Computed values

## Ga4GeTe7 (No. 164)
r2SCAN+rVV10 results
calculated band gap: 0.00 eV

## zirconium cobalt nickel silicide (Zr3Co2Ni2Si5) (No. 25)
MACE-MPA-0 (machine-learned potential) results
enthalpy of formation: -0.50 eV atom⁻¹

## Pb2STe (Pmm2), +1.5% biaxial strain in the (100) plane
r2SCAN results
electron effective mass: 0.23 m₀

## BiIn2GaO6 (R3)
PET-MAD-S 1.6 (machine-learned potential) results
shear modulus (VRH average): 61.58 GPa
isotropic Young's modulus in the Voigt–Reuss–Hill (VRH) scheme: 162.6 GPa
c11: 271.9 GPa
c12: 144.6 GPa
c13: 91.90 GPa
c33: 193.8 GPa